First-principles data

[r²SCAN] wurtzite ZnO in P63mc, Ag on Zn's site next to interstitial H, charge 0, Cs symmetry, local vibrational mode: the 3rd highest of 4, a bend or wag of H across its bond to O: KE(defect H)/KE(mode) = 0.89, fractional contribution to the kinetic energy of the mode from one oxygen atom located 0.98 Å from the defect hydrogen = 0.09, angle between the c axis and the displacement of the defect H atom = 88 degrees
[RPBE//rev-vdW-DF2] reaction SiI₃CH₃* → CH₃* + SiI₃* on Si-terminated PtSi(011) (axes b < a < c) (remark: only an estimate, as no saddle converged; further bonds break past the saddle): transition-state energy referenced to the vapor-phase reactant = 1.60 eV
[GGA-PBEsol] wurtzite Al0.75Sc0.25N with Be on 18.8% of the cation sites and compensating vacancies on 6.25% of the N sites, stress-free, one quasi-random Al27Sc12Be9N45 cell (remark: not checked against measurements): a-axis lattice parameter = 3.251 Å, lattice parameter c = 4.775 Å
[DD-PBE0 on HSE06 geometries] beta-Ga₂O₃ in C2/m, defect pair of N at the O position and C at the O position (NO–CO), charge 0, spin 1/2, on the O site with 3 Ga at a mean 1.87 Å and the O site with 3 Ga at a mean 1.87 Å, about Cs symmetry, nucleus: Ga with 3 O at 1.83 to 1.86 Å and 1 C at 2.05 Å, 2.05 Å from the atom with the most spin, mean of 2 alike (remark: this charge is never the stable one): nuclear quadrupole coupling constant (NQCC) of gallium-69 = -23.3 MHz, Voronoi spin population of the atom = 0.076 electrons
[rev-vdW-DF2] MoI adsorbed on Si-terminated t-MoSi₂(112) (remark: this method missed its lab check): formation energy referenced to solid Mo and gas-phase HI and H₂ = -1.62 eV
[r²SCAN+rVV10 on rescaled rev-vdW-DF2 geometries] substitutional Ni impurity at a lattice site 3.7 Å beneath the (100) surface of Rh (remark: the same calculation in rev-vdW-DF2 missed its lab check on pure metals): energy of substituting an atom from ferromagnetic solid nickel for rhodium, with the removed atom going to solid rhodium = 0.32 eV
[HSE] wurtzite AlN in P63mc, C on N's site next to a vacancy of N, charge +3, spin 1/2, about Cs symmetry, nucleus: N with 4 Al at 1.88 to 1.92 Å, 3.08 Å from the atom with the most spin, mean of 2 alike: ¹⁴N isotropic hyperfine coupling constant = 6.23 MHz, nitrogen-14 anisotropic hyperfine parameter (A∥ − a)/2 = 3.53 MHz, quadrupolar coupling constant CQ for nitrogen-14 = 0.47 MHz, η_EFG = 0.02, Voronoi spin population of the atom = 0.064 electrons, site-projected net spin of s character (PAW sphere) = 0.003 electrons
[scalar-relativistic PBE0] isolated neutral Br–Te atom pair, lowest electronic state found, relative to the separate atoms (remark: not checked against measurements): interaction energy at a separation of 1.3 Å = 65.75 eV, interaction energy at a separation of 1.4 Å = 43.85 eV, interaction energy at a separation of 1.5 Å = 28.62 eV, interaction energy at a separation of 1.6 Å = 18.06 eV, interaction energy at a separation of 1.8 Å = 5.847 eV, interaction energy at a separation of 2 Å = 0.365 eV
[optB88-vdW//PBE0-D3(BJ)] gas-phase reaction Al(N(CH3)2)2Br → Al(N(CH3)2)2 + Br (remark: not checked against measurements): ΔrH(298 K) = 417.3 kJ mol⁻¹
[r²SCAN+rVV10] a free-standing (110) film of 6 cation layers cut from non-polar orthorhombic (Pbcn) HfO2, indexed on a 4.9 × 5.7 × 5.2 Å cell, bare (remark: not checked against measurements): surface stress component parallel to the 5.20 Å lattice vector (positive = tensile) = -3.06 N/m, τ⊥ (surface stress normal to the 5.20 Å cell edge, tension positive) = -0.55 N/m, absolute shear surface stress along the 5.20 Å lattice vector = 0.03 N/m
[HSE06 on r²SCAN geometries] amorphous-phase InGaZnO₄, O atom (bonded to 1 In, 1 Ga and 1 Zn; 3.41 Å from the defect) at interstitial H (charge -1; as a hydroxyl; nearest metals Zn at 2.3 Å, Zn at 2.5 Å, Zn at 2.6 Å, In at 2.7 Å and Ga at 3.3 Å) (remark: such values missed their lab check; a learned potential made the glass; it may ionize in a larger cell; metals trap two of the electrons, and in HSE06 such forms are almost never as stable as charge +1): C_Q(¹⁷O) = 4.81 MHz
[ωB97M-V/SMD//B3LYP-D4] cleavage of the Si–C bond in Si(OH)₃-CH₂CH₂SiH₃ (model cluster for SiC or SiCO) by aqueous HF₂⁻, 3 further explicit waters, etchant at 1 mol/L, direct path with no adduct (remark: this method missed its lab check; the change with temperature is unreliable): Gibbs free energy barrier at 80 °C (largest rise from the reactants or any preceding minimum) = 168.5 kJ mol⁻¹, log10 of the Eyring rate constant per bond (s⁻¹) at 80 °C and 1 M etchant = -12.1
[PW6B95-D3(BJ)//ωB97X-D3(BJ)] IrF₆ + Al(CH₃)₂Cl → IrClF₅ + Al(CH₃)₂F (gas-phase ligand exchange) (remark: not checked against measurements; strong spin-orbit coupling is left out): ΔrH(298 K) = -63.5 kJ mol⁻¹
[HSE06 (partly with r²SCAN force constants) + T-matrix and Boltzmann transport] 4H-SiC, F at the C position (FC), 4H polytype, hexagonal (h) C site, neutral, 1 unpaired electron, F relaxed off the site, 1e20 defects/cm³, averaged over directions (remark: the same calculation in r2SCAN missed its lab check; leaves out scattering by the defect's spin or reorientation; may not be converged in the phonon mesh; from a small supercell, whose images affect the defect strongly; rough, as a distortion around the defect is nearly unstable): lattice thermal conductivity κL at 200 K = 247 W/mK, lattice thermal conductivity κL at 400 K = 119 W/mK, lattice thermal conductivity κL at 600 K = 84.5 W/mK
[DFT-LDA] tetragonal (P42/nmc) HfO₂ co-doped with 3.12 at.% Lu and 3.12 at.% Nb (cation basis), stress-free, one quasi-random Hf30LuNbO64 cell (remark: the same calculation in r2SCAN+rVV10 missed its lab check): orientationally averaged static dielectric constant, clamped cell = 54.2, lowest principal static dielectric constant at constant strain = 19.0, middle eigenvalue of the static dielectric tensor at fixed strain = 68.5, highest principal static k value at fixed strain = 75.2
[transition-state theory on r²SCAN+rVV10] amorphous Ta₂O₅ with 4.7 OH/nm², ethanol adsorbed, 1.27 nm² cell (remark: not checked against measurements; one patch of a glass that a learned potential made; the slab has a lower form): Arrhenius parameter Ea of molecular desorption at 250 °C = 1.08 eV, log10 of the prefactor of molecular desorption in s⁻¹ at 250 °C = 17.1, log10(k_des/s⁻¹) for molecular desorption at 150 °C = 4.2, log10(k_des/s⁻¹) for molecular desorption at 250 °C = 6.7, log10(k_des/s⁻¹) for molecular desorption at 350 °C = 8.4, log10(k_des/s⁻¹) for molecular desorption at 450 °C = 9.5
[r²SCAN+rVV10] C₂H₄ on dried a-SiO₂, free OH density 1.4 × 10¹⁴ cm⁻², with strained, exposed Si, coverage 0.69 per nm², intact (remark: this method missed its lab check; one small patch, and a learned potential made the glass; the surface is metastable, as it has a lower form; at best metastable, as a reacted form is lower in r2SCAN+rVV10): adsorption energy, negative when adsorption is favourable = -0.42 eV
[rev-vdW-DF2] atomic F adsorbed on Al-terminated Al3Ta(110) (remark: this method missed its lab check): surface binding energy of the adsorbate, Eb (negative if bound) = -5.58 eV, formation energy referenced to gas-phase HF and H₂ = -1.69 eV
[r²SCAN] SnO2 (P42/mnm) with Zr on 3.12% of the Sn sites (8.6×10²⁰ cm⁻³), periodic array of neutral dopants, at the undoped r2SCAN lattice, no spin-orbit coupling (remark: not checked against measurements): free carriers per dopant in the host bands = 0.00
[CCSD(T)//PBE0-D3(BJ)] gas-phase reaction Pb(NMe2)4 → PbH(NMe2)3 + MeN=CH2 (remark: not checked against measurements): ΔH_rxn at 298 K = 72.2 kJ mol⁻¹
[HSE06-D3(BJ)//r²SCAN+rVV10 with a CCSD(T) cluster correction] otherwise H-covered Si(001) with a (2×1) reconstruction, reaction Si2H6(g) → SiH3* + SiH3* (dissociative adsorption; SiH3 goes to the As atom and SiH3 to the Si atom) at the two atoms of one dimer (bare Si and bare As), 2.36 nm² cell (remark: r2SCAN+rVV10 missed its lab check on barriers): barrier height referenced to the adsorbed state = 0.64 eV, ETS relative to separated reactants = 0.23 eV, effective energy barrier (largest climb from any state to any later state on the path) = 0.64 eV
[PBE0-D3(BJ)/SMD//B3LYP-D4] wet-etch step in which HF and H₃O⁺ in water jointly break the Ta-O bond of the Ta₂O₅ cluster model TaO(OH)₂-OTaO(OH)₂, 3 further explicit waters, etchant at 1 mol/L, its parts already together, an alternative to the lowest path found, a path on which the metal first binds the new group (remark: this method missed its lab check; the metal has fewer neighbors than in many solids, so may react far more easily than its film; the metal may hold too few waters; ωB97M-V's barriers on metals are below measured ones; forms with a further bridge, which can be much lower, were left out): Gibbs free energy barrier at 25 °C (largest rise from the reactants or any preceding minimum) = 73.1 kJ mol⁻¹
[PBEsol ΔSCF on r²SCAN+rVV10 geometries] bare CoSi2(111), ending in a Si-Co-Si trilayer, O atom (bonded to C, and to Si of the surface) of intact adsorbed acetic acid, coverage 0.91 per nm² (remark: not checked against measurements; at best metastable, as a reacted form is lower): O 1s binding energy plus the adsorbate-free surface's work function minus the 1s binding energy of O bonded to C in gaseous AcOH = 0.05 eV
[HSE06 on r²SCAN+rVV10 geometries] monolayer SnSe2 on a polar monolayer of α-In2Se3-type In2S3, 1×1 on 1×1 cells, the polar layer strained to fit, the polar layer's dipole towards SnSe2, which lies on its fourfold side (remark: not checked against measurements): calculated bandgap energy = 0.92 eV
[CCSD(T)//ωB97X-D3(BJ)] H⁺ fragment ion production via e⁻ + NH₂F → NHF + H⁺ + 2e⁻ in the gas phase (remark: not checked against measurements): 0 K thermochemical threshold energy = 17.42 eV
[r²SCAN+rVV10] Y-doped wurtzite Al₀.₆₇Sc₀.₃₃N with Y on 16.7% of cation sites, (0001) film at +3% biaxial strain, one quasi-random Al24Sc16Y8N48 cell, single domain (remark: this method missed its lab check): piezoelectric modulus d33,f of a laterally clamped film along the surface normal = 29.28 pm/V
[PBE0-D3(BJ) on r²SCAN+rVV10 geometries] vitreous Al₂SiO₅, reaction Al-O + H2O → Al-OH + H-O of one molecule with one Al-O bond, at one 1.92 Å bond picked for a low transition state, with the attacked Al bonded to 5 O, and the leaving O to 3 Al at angles of 124° and 127° to the bond (remark: barely checked against measurements; a learned potential made the glass; probably about 0.2 eV too low, to judge by coupled cluster on molecules; the search is unsure in glasses with a metal; a higher saddle may lie on the way): energy of the transition state with respect to the separated reactants (free molecule and glass) = -1.13 eV, energy barrier relative to the most stable pre-reaction complex at the bond = 0.50 eV
[DD-RSH-CAM] alpha-Si₃N₄, Cr at the Si position (CrSi), on the 6c site with 4 N neighbours at a mean 1.74 Å (remark: this method missed its lab check on levels): emission linewidth at room temperature for electron capture by the 0 charge state = 0.81 eV
[HSE06 on r²SCAN geometries] amorphous phase of In-Ga-Zn-O with 3:1:2 cation stoichiometry, O atom (bonded to 3 In and 1 Zn; 3.92 Å from the defect) at interstitial H (charge +1; as a hydroxyl; nearest metals Zn at 2.3 Å, Zn at 2.5 Å, Zn at 2.5 Å, In at 2.6 Å and In at 2.7 Å) (remark: such values missed their lab check; a learned potential made the glass): C_Q(¹⁷O) = 2.37 MHz
[r²SCAN+rVV10] iPrOH adsorbed on bare θ-TaN(0001), ending in Ta, coverage 1.12 per nm², intact (remark: the surface is metastable, as it has a lower form; at best metastable, as a reacted form is lower in r2SCAN+rVV10): q_ads (Bader, net) = -0.02 e, ΔΦ_ads = -1.40 eV
[r²SCAN+rVV10] otherwise H-covered Si(001) with a (2×1) reconstruction, reaction SiCl3* + H* → SiCl2* + HCl(g) (elimination from an adsorbed fragment; the group's Cl leaves with the other site's H, and its Si atom bonds to that site) at the two atoms of one dimer (Si-SiCl3 and Si-H), 2.36 nm² cell: zero-point energy correction to the activation energy = -0.10 eV, ZPE contribution to the reaction energy, taken to the separated products = -0.07 eV
[transition-state theory on r²SCAN+rVV10 (no better than guessing on published processes)] bare W(110) versus amorphous SiO2 with 4.1 OH per nm², initial uptake of (cyclopentadienyl)tris(dimethylamido)hafnium after the inhibitor isopropanol (100 Pa; a full layer wherever it stays), precursor at 10 Pa (remark: this method missed its lab check on sticking probabilities; first steps on ideal surfaces, not a film's selectivity; one patch of a glass that a learned potential made; the slab has a lower form; this approach missed its lab check on selectivity; uptake on SiO2 is rough; uptake on W(110) is rough): log10(R_W(110)/R_SiO₂) for uptake at 150 °C = -21.5, log10(R_W(110)/R_SiO₂) for uptake at 250 °C = -19.5, log10(R_W(110)/R_SiO₂) for uptake at 350 °C = -18.1